We ran PBE+D3(BJ) on a Sb atom occupying a Se lattice site (SbSe) (next to 3 Hf) in ZrHfSe4 in P-3m1 (1 in every 16 substituted) and found that its theoretical gap between filled and empty levels is 0.000 eV.
When Cd substituting for Ga in GaSb in P3m1 (1 in 18) is calculated with DFT-PBE, the theoretical gap between filled and empty levels is 0.000 eV.
We ran optB88-vdW on Sn3Si3Ge10 in Imm2 and found that its theoretical gap between filled and empty levels is 0.000 eV.
When In2Ga2Al2Sb5As in P3m1 (far pair) is calculated with PW91, the theoretical gap between filled and empty levels is 0.000 eV.
We ran DFT-PBEsol on a Ga atom occupying a Ge lattice site (GaGe) (site 7 of 10) in Ge5Si in P3m1 (10% Ga doping) and found that its theoretical gap between filled and empty levels is 0.000 eV.
When Mo2W2S7Te in P3m1 is calculated with DFT (LDA), the theoretical gap between filled and empty levels is 0.097 eV.
When a neutral Ta antisite on the Cu site (TaCu) (site 2 of 3) in NbTaCu6Te8 in P-42m (periodic cell with 32 atoms) is calculated with DFT-PBE (remark: doubtful: the moment doesn't fit the electron count, so bands are partly filled on this k-mesh), the theoretical gap between filled and empty levels is 0.000 eV.
When Se substituting for P (site 1 of 3) in In4Ga2P3As3 in P3m1 (11.1% Se) is calculated with SCAN, the theoretical gap between filled and empty levels is 0.000 eV.
When a Sn atom occupying an In lattice site (SnIn) in AlInAsSb in P3m1 (1 in every 9 substituted) is calculated with r²SCAN+rVV10, the theoretical gap between filled and empty levels is 0.000 eV.
When Se substituting for F in rutile MnF2 in P42/mnm (1 in 16) is calculated with RPBE, the theoretical gap between filled and empty levels is 0.000 eV.
We ran PBE+D3(BJ) on a neutral Li antisite on the N site (LiN) in β-Li3N (periodic cell with 24 atoms) and found that its theoretical gap between filled and empty levels is 0.000 eV.
We ran r²SCAN+rVV10 on a Br atom occupying a Te lattice site (BrTe) (site 4 of 4) in Mo4SSe3Te4 in P3m1 (1 in every 12 substituted) and found that its theoretical gap between filled and empty levels is 0.000 eV.